Computed values

Compound & Symmetry & Case & Method & Result \\
\hline
Mg2 Se1 Te1 & R3m, #160 & neon interstitial (Ne_i) & r2SCAN+rVV10 & E_bind (single Ne interstitial) -0.54 eV; partial atomic volume of a single added Ne atom 8.3 Å3; change in total magnetization of the cell upon insertion of one Ne atom 0.00 μ_B \\
S1 V1 & P63/mmc, #194 & oxygen interstitial (O_i) & r2SCAN & E_bind (single O interstitial) 0.47 eV; partial atomic volume of a single added O atom 9.7 Å3; change in total magnetization of the cell upon insertion of one O atom 0.00 μ_B \\
β-SbBr3 & - & (101) slab & r2SCAN+rVV10 & IP 7.1 eV \\
Ir2 Mg1 Tb2 & C2/c, #15 & (010) slab & r2SCAN & surface formation energy 1.3 J/m2 \\
SrGa2Sb2 & R-3m & - & r2SCAN & crystallographic density Dx 5.29 g/cm3; E_hull (compound itself excluded from the hull) 11 meV per atom; atomisation energy per atom 3.11 eV per atom; density of states at the Fermi energy 0.02 per eV per atom \\
Au1 Mg1 Sb1 & F-43m, #216 & - & r2SCAN & volume 23 Å3/atom \\
C1 Hf3 S3 & I4132, #214 & - & r2SCAN & B0 113 GPa \\
Li24 Nb7 O28 W1 & P1, #1 & - & HSE06 & theoretical band gap Eg 1.3 eV \\